crystal, space group, case, theory, result
PdNi, Cmcm, spins ferromagnetic, LDA, net magnetization 0.52 μ_B/atom
MnFeCo2Pd6 intermetallic, No. 11, cell parameters taken from MnFeCo2Ni6, HISS, calculated bandgap 0.00 eV
Li6NiOF6, No. 139, -, PBE+U, formation energy from the elements -2.89 eV atom⁻¹
scandium titanium nitride (Sc4Ti2N), No. 139, -, PBEsol, density of states within about 0.2 eV of the Fermi energy 1.500 states/eV per atom; spin polarization near the Fermi level 3.75 %; maximum spin magnetic moment on a single atom 0.912 μ_B